First-principles data

The (11-20) surface of HgInPSe in R3m (12.6 Å film) was studied in PET-OMat-S (machine-learned potential), where its surface energy equals 0.31 J/m².